formula, system, method, remark, thermochemical threshold energy at 0 K [eV]
the gas-phase dissociative ionization e⁻ + MoO2Cl2(py) → MoOCl2(py)⁺ + O + 2 e⁻, py: pyridine, ωB97M-V//ωB97X-D3(BJ), not checked against measurements, 12.34
gas-phase dissociative ionization e⁻ + InMe2(NHtBu) → InMe2⁺ + NHtBu + 2 e⁻, -, r2SCAN-D4//ωB97X-D3(BJ), not checked against measurements, 8.65
gas-phase dissociative ionization e⁻ + YH(OMe)2 → Y(OMe)2 + H⁺ + 2 e⁻, -, B2GP-PLYP-D3(BJ)//ωB97X-D3(BJ), not checked against measurements, 16.38
the gas-phase dissociative ionization e⁻ + Ag(O2CH) → Ag⁺ + O2CH + 2 e⁻, -, B2GP-PLYP-D3(BJ)//ωB97X-D3(BJ), not checked against measurements, 10.76
electron-induced heterolytic cleavage MnH(CO) → Mn(CO)⁺ + H⁻ in the gas phase, -, CCSD(T)//ωB97X-D3(BJ), not checked against measurements; spin-contaminated, 8.25
gas-phase electron-impact dissociative ionization e + SnH₂(NH₃) → SnH(NH₃)⁺ + H + 2e, -, r2SCAN-D4//ωB97X-D3(BJ), not checked against measurements, 8.92
dissociative electron attachment to gas-phase TaCl₂Br₃ yielding Br⁻ and TaCl₂Br₂, -, PBE0-D3(BJ)//ωB97X-D3(BJ), not checked against measurements, -0.34
the gas-phase dissociative ionization e⁻ + WH2F2 → WH2F + F⁺ + 2 e⁻, -, r2SCAN-D4//ωB97X-D3(BJ), not checked against measurements; a ground state's spin is unsure, 23.41
gas-phase EI fragmentation pathway Re(OH)₄ + e⁻ → [Re(OH)₃]⁺ + OH + 2e⁻, -, ωB97M-V//ωB97X-D3(BJ), not checked against measurements; a ground state's spin is unsure, 10.95
EI fragmentation Rh(CO)(PF₃) + e⁻ → [CO]⁺ + Rh(PF₃) + 2e⁻ (gas phase), -, ωB97M-V//ωB97X-D3(BJ), not checked against measurements, 15.43
gas-phase ion-pair formation e⁻ + VO(OiPr) → V(OiPr)⁺ + O⁻ + e⁻, -, ωB97M-V//ωB97X-D3(BJ), "not checked against measurements; unsure, as CCSD(T) disagrees", 11.17
gas-phase dissociative electron attachment e⁻ + Si(NMe2)2 → Si(NMe2)⁻ + NMe2, -, CCSD(T)//ωB97X-D3(BJ), not checked against measurements; a ground state's spin is unsure, 3.45
gas-phase dissociative ionization e⁻ + MePO3H2 → CH3PO2OH⁺ (rearranged) + H + 2 e⁻, parent molecule: methylphosphonic acid, B2GP-PLYP-D3(BJ)//ωB97X-D3(BJ), not checked against measurements, 12.48
dissociative electron attachment to gas-phase VBr yielding Br⁻ and V, -, CCSD(T)//ωB97X-D3(BJ), not checked against measurements; a ground state's spin is unsure, 0.29
gas-phase electron-impact dissociative ionization e + BH₂(OH) → BH(OH)⁺ + H + 2e, -, B2GP-PLYP-D3(BJ)//ωB97X-D3(BJ), not checked against measurements, 11.27
gas-phase ion-pair formation e⁻ + Ta(OMe)2 → Ta(OMe)⁺ + OCH3⁻ + e⁻, -, ωB97M-V//ωB97X-D3(BJ), not checked against measurements; a ground state's spin is unsure, 10.61
dissociative electron attachment to gas-phase NbCl₄(NCO) yielding Cl⁻ and NbCl₃(NCO), -, r2SCAN-D4//ωB97X-D3(BJ), not checked against measurements, -0.33
gas-phase dissociative electron attachment e⁻ + TiCl4(PMe3) → TiCl4⁻ + PMe3, -, B2GP-PLYP-D3(BJ)//ωB97X-D3(BJ), not checked against measurements, -1.68
gas-phase dissociative electron attachment e⁻ + Ta(tBu)Cl4 → TaCl4⁻ + tBu, -, r2SCAN-D4//ωB97X-D3(BJ), not checked against measurements; a ground state's spin is unsure, 0.03
electron-induced heterolytic cleavage BCl₂(NSi₂H₆) → BCl(NSi₂H₆)⁺ + Cl⁻ in the gas phase, -, B2GP-PLYP-D3(BJ)//ωB97X-D3(BJ), not checked against measurements, 7.67
gas-phase dissociative electron attachment e⁻ + TaCl4(OPh) → TaCl4 + OPh⁻, -, B2GP-PLYP-D3(BJ)//ωB97X-D3(BJ), not checked against measurements, 1.28
gas-phase dissociative ionization e⁻ + MeCp → C5H4⁺ (SMILES [C]1C=CC=C1) + CH3 + 2 e⁻, parent molecule: methylcyclopentadienyl radical, PBE0-D3(BJ)//ωB97X-D3(BJ), not checked against measurements, 12.95
gas-phase electron-impact dissociative ionization e + HN₃ → NNN⁺ + H + 2e, parent molecule: hydrazoic acid, PBE0-D3(BJ)//ωB97X-D3(BJ), -, 14.67
the gas-phase dissociative ionization e⁻ + AsO2H → As(O)H + O⁺ + 2 e⁻, -, PBE0-D3(BJ)//ωB97X-D3(BJ), not checked against measurements, 17.37